At the DFT (PBE) level, Be3MgS2Te2 in R3m shows a computed energy band gap of 1.75 eV.
At the DFT-LDA level, ordered In0.5Sc0.5N in P3m1, no. 156 (remark: without LO-TO splitting) shows a maximum zone-center phonon frequency (no LO-TO splitting) of 573 cm^-1.